Simulation summary

Q: What does BEEF-vdW on rescaled rev-vdW-DF2 geometries give for hexagonal MoSi₂(10-11), Si termination, with F in a subsurface interstitial site (the most weakly bound atom of an adsorbed layer of 9.8 F atoms/nm² (7 per cell), with the others left on the surface, most stable site 2.15 to 4.3 Å deep) (remark: the same calculation in rev-vdW-DF2 missed its lab check on pure metals; metastable, as a structure with a displaced host atom lies lower; reference state: metastable, as a structure with a displaced host atom lies lower)?
A: The energy relative to adsorbed F is 4.60 eV.

Q: What does r2SCAN+rVV10 on rescaled rev-vdW-DF2 geometries give for subsurface interstitial F under the Si-terminated NiSi2(111) surface (the most weakly bound atom of an adsorbed layer of 5.9 F atoms/nm² (3 per cell), with the others left on the surface, most stable site up to 2.58 Å deep) (remark: the same calculation in rev-vdW-DF2 missed its lab check on pure metals)?
A: The energy relative to adsorbed F is 3.42 eV.

Q: What does r2SCAN+rVV10 on rescaled rev-vdW-DF2 geometries give for interstitial fluorine just below the Si/Ti-terminated (0001) surface of Ti₅Si₃ (2.1 F atoms/nm², most stable site up to 2.15 Å deep) (remark: the same calculation in rev-vdW-DF2 missed its lab check on pure metals; the slab may have a lower magnetic state; not fully relaxed; reference state: not fully relaxed)?
A: The energy relative to adsorbed F is 1.45 eV.